Computed values

## non-crystalline InGaZnO4, In atom (bonded to 5 O and 1 H; to 6 O without the defect; 2.08 Å from the defect) at an O vacancy holding one H (charge -1; as H on metal; the missing O was bonded to 3 In and 1 Zn; nearest metals Zn at 1.5 Å, Zn at 1.7 Å, Zn at 1.8 Å, Zn at 2.4 Å and Zn at 3.2 Å)
DFT-r2SCAN results
remark: not checked against measurements; a learned potential made the glass; metals trap two of the electrons, and in HSE06 such forms are almost never as stable as charge +1; includes a lasting rearrangement of the glass; without the cell's charged background, about 0.2 eV higher per unit of positive charge; with the core hole its sign may differ
initial-state In 1s core-level shift (CLS) from the mean In binding energy in the defect-free film: 0.10 eV
initial-state chemical shift of the In 1s XPS binding energy from the same atom's defect-free value: 0.42 eV

## amorphous phase of In-Ga-Zn-O with 5:1:3 cation stoichiometry, In atom (bonded to 6 O; 3.36 Å from the defect) at an O vacancy (charge +2; the missing O was bonded to 3 In and 1 Ga; nearest metals In at 2.3 Å, In at 2.3 Å, Ga at 2.5 Å, In at 2.6 Å and In at 3.4 Å)
DFT-r2SCAN results
remark: not checked against measurements; a learned potential made the glass; without the cell's charged background, about 0.2 eV higher per unit of positive charge; with the core hole its sign may differ
initial-state In 1s core-level shift (CLS) from the mean In binding energy in the defect-free film: 0.07 eV
initial-state chemical shift of the In 1s XPS binding energy from the same atom's defect-free value: 0.00 eV

## amorphous phase of In-Ga-Zn-O with 10:1:1 cation stoichiometry, In atom (neighbours O at 2.12, 2.18, 2.19, 2.19 and 2.44 Å; H at 1.78 Å; nearest metal Ga at 3.19 Å; 1.78 Å from the defect) at interstitial H (charge -1; as H on metal; nearest metals In at 1.8 Å, In at 2.0 Å, Ga at 3.2 Å, In at 3.3 Å and Zn at 3.5 Å)
DFT-r2SCAN results
remark: not checked against measurements; a learned potential made the glass; usually not the lowest form at this charge; without the cell's charged background, about 0.2 eV higher per unit of positive charge; with the core hole its sign may differ
initial-state In 1s core-level shift (CLS) from the mean In binding energy in the defect-free film: -0.22 eV
initial-state chemical shift of the In 1s XPS binding energy from the same atom's defect-free value: -0.24 eV

## amorphous phase of In-Ga-Zn-O with 2:1:1 cation stoichiometry, In atom (bonded to 6 O; 3.95 Å from the defect) at an O vacancy (charge 0; the missing O was bonded to 2 Ga and 1 Zn; nearest metals Zn at 1.5 Å, Ga at 1.6 Å, Ga at 2.3 Å, Ga at 2.5 Å and Ga at 3.4 Å)
DFT-r2SCAN results
remark: not checked against measurements; a learned potential made the glass; with the core hole its sign may differ
initial-state In 1s core-level shift (CLS) from the mean In binding energy in the defect-free film: 0.13 eV
initial-state chemical shift of the In 1s XPS binding energy from the same atom's defect-free value: -0.04 eV